r2SCAN run on Ag8Rh (space group I4/mmm, no. 139), (001) slab, slab thickness = 4.1 Å (remark: doubtful) finished: near-Fermi-level density of states (DOS, window half-width ≈ 0.2 eV) = 0.526 states/eV per atom
PBEsol run on ZnRh4Hf2Sc (space group R-3m, no. 166) finished: near-Fermi-level density of states (DOS, window half-width ≈ 0.2 eV) = 0.595 states/eV per atom
HSEsol run on Zn2CuIrBa4 (space group P-6m2, no. 187), (11-20) slab, slab thickness = 11.1 Å finished: near-Fermi-level density of states (DOS, window half-width ≈ 0.2 eV) = 0.508 states/eV per atom
HSE06 run on ZrZn3 (space group P63/mmc), (0001) surface, 4.3 Å film (remark: doubtful) finished: near-Fermi-level density of states (DOS, window half-width ≈ 0.2 eV) = 0.609 states/eV per atom
HISS run on Ni8Mo (space group I4/mmm, no. 139), (100) slab, slab thickness = 14.9 Å (remark: doubtful: the cells may be in different spin or electronic states, so their differences needn't come from the stated change) finished: near-Fermi-level density of states (DOS, window half-width ≈ 0.2 eV) = 0.528 states/eV per atom
HSE03 run on BiNbZr2 (space group P4/mmm, no. 123), (110) slab, slab thickness = 10.4 Å finished: near-Fermi-level density of states (DOS, window half-width ≈ 0.2 eV) = 0.681 states/eV per atom
PBEsol run on Sc2Mn2Ga2C (space group C2/m) finished: near-Fermi-level density of states (DOS, window half-width ≈ 0.2 eV) = 0.597 states/eV per atom, Hill shear modulus = 70.15 GPa, Hill-averaged Young's modulus = 180.0 GPa, ν_VRH = 0.283, polycrystalline longitudinal sound velocity = 6.265 km/s, transverse sound velocity vt of the polycrystalline aggregate = 3.446 km/s
vdW-DF2 run on Nb (space group Fd-3m, no. 227), (111) slab, slab thickness = 11.0 Å finished: near-Fermi-level density of states (DOS, window half-width ≈ 0.2 eV) = 0.942 states/eV per atom
HISS+SOC run on InAgLaSr, (110) surface slab, approx. thickness 8 Å, Ga instead of the outermost In finished: near-Fermi-level density of states (DOS, window half-width ≈ 0.2 eV) = 0.579 states/eV per atom
PBEsol run on Ag2YLa (space group Fm-3m, no. 225) finished: near-Fermi-level density of states (DOS, window half-width ≈ 0.2 eV) = 0.877 states/eV per atom, average Fermi velocity = 3.293 10⁵ m/s, Hill shear modulus = 20.32 GPa, Hill-averaged Young's modulus = 55.22 GPa, elastic stiffness coefficient c11 = 84.88 GPa, elastic stiffness coefficient c12 = 55.51 GPa
HSEsol run on AlCuZr (space group P-62m, no. 189), (10-10) slab, slab thickness = 17.0 Å finished: near-Fermi-level density of states (DOS, window half-width ≈ 0.2 eV) = 0.516 states/eV per atom
PBEsol run on FeMnS3 (space group P21/m, no. 11), (010) slab, slab thickness = 11.3 Å (remark: doubtful) finished: near-Fermi-level density of states (DOS, window half-width ≈ 0.2 eV) = 0.645 states/eV per atom, spin polarisation of the electronic states near the Fermi level = -23.41 %, maximum atom-resolved spin moment = 2.353 μB
HSE06 run on Pd2RhV2 (space group I4/mmm, no. 139), (110) slab, slab thickness = 5.7 Å finished: near-Fermi-level density of states (DOS, window half-width ≈ 0.2 eV) = 0.838 states/eV per atom
LDA run on Ti2PdGe2 (space group P4/mbm, no. 127), (100) slab, slab thickness = 12.8 Å finished: near-Fermi-level density of states (DOS, window half-width ≈ 0.2 eV) = 0.913 states/eV per atom
r2SCAN run on GaCu2Zr (space group Fm-3m, no. 225) finished: near-Fermi-level density of states (DOS, window half-width ≈ 0.2 eV) = 0.278 states/eV per atom, average Fermi velocity = 7.955 10⁵ m/s
r2SCAN run on GaPdMg, (10-10) surface slab, thickness ≈ 8 Å, indices referred to the ordered cell, In substituted for the outermost Ga finished: near-Fermi-level density of states (DOS, window half-width ≈ 0.2 eV) = 0.418 states/eV per atom
AM05 run on Ru2BaGe2 (space group Fddd, no. 70), (100) slab, slab thickness = 9.5 Å finished: near-Fermi-level density of states (DOS, window half-width ≈ 0.2 eV) = 0.830 states/eV per atom
PBEsol run on RhNi4Al5 (space group P4/mmm) finished: near-Fermi-level density of states (DOS, window half-width ≈ 0.2 eV) = 0.385 states/eV per atom, Hill shear modulus = 82.39 GPa, Hill-averaged Young's modulus = 214.5 GPa, elastic stiffness coefficient c11 = 242.3 GPa, elastic stiffness coefficient c12 = 147.5 GPa, elastic stiffness coefficient c13 = 152.2 GPa
MGGAC run on FeMoTa2 (space group Fm-3m, no. 225), (110) slab, slab thickness = 8.8 Å finished: near-Fermi-level density of states (DOS, window half-width ≈ 0.2 eV) = 0.723 states/eV per atom
vdW-DF3-opt2 run on MoV3 (space group Cmcm, no. 63), (001) slab, slab thickness = 4.3 Å finished: near-Fermi-level density of states (DOS, window half-width ≈ 0.2 eV) = 1.567 states/eV per atom
rev-vdW-DF2 run on AuSb (space group R-3m), (11-20) surface, 4.1 Å film finished: near-Fermi-level density of states (DOS, window half-width ≈ 0.2 eV) = 0.302 states/eV per atom
r2SCAN run on Cu8Ni (space group I4/mmm, no. 139) finished: near-Fermi-level density of states (DOS, window half-width ≈ 0.2 eV) = 0.306 states/eV per atom
PBEsol run on Ni4Co (space group C2/m, no. 12), (100) slab, slab thickness = 7.1 Å finished: near-Fermi-level density of states (DOS, window half-width ≈ 0.2 eV) = 1.419 states/eV per atom, spin polarisation of the electronic states near the Fermi level = -77.47 %, maximum atom-resolved spin moment = 1.772 μB
PBEsol run on NbTi5 (space group Amm2, no. 38), (010) slab, slab thickness = 4.9 Å finished: near-Fermi-level density of states (DOS, window half-width ≈ 0.2 eV) = 1.631 states/eV per atom
HISS run on InAgCa2 (space group Fm-3m, no. 225), (110) slab, slab thickness = 10.5 Å finished: near-Fermi-level density of states (DOS, window half-width ≈ 0.2 eV) = 0.515 states/eV per atom
WC run on VTi3 (space group Cmcm, no. 63) finished: near-Fermi-level density of states (DOS, window half-width ≈ 0.2 eV) = 1.278 states/eV per atom
PBEsol run on YCaS2 (space group P63/mmc, no. 194), (11-20) slab, slab thickness = 7.7 Å finished: near-Fermi-level density of states (DOS, window half-width ≈ 0.2 eV) = 0.550 states/eV per atom
LDA run on ordered Ba0.5Sr0.5Au2 (space group P6/mmm, no. 191), (11-20) slab, slab thickness = 9.5 Å finished: near-Fermi-level density of states (DOS, window half-width ≈ 0.2 eV) = 0.383 states/eV per atom
PBEsol run on CuPtSrAs2 (space group P4/nmm, no. 129), (100) slab, slab thickness = 8.7 Å finished: near-Fermi-level density of states (DOS, window half-width ≈ 0.2 eV) = 0.379 states/eV per atom
HSE06 run on Sc5As4Se (space group Immm), (010) surface, 10.8 Å film finished: near-Fermi-level density of states (DOS, window half-width ≈ 0.2 eV) = 0.196 states/eV per atom
HISS run on Ta3Te4 (space group P63/m, no. 176), (0001) slab, slab thickness = 8.9 Å finished: near-Fermi-level density of states (DOS, window half-width ≈ 0.2 eV) = 0.345 states/eV per atom
HSE06 run on D03 WTa3, (110) slab, slab thickness = 6.9 Å finished: near-Fermi-level density of states (DOS, window half-width ≈ 0.2 eV) = 0.953 states/eV per atom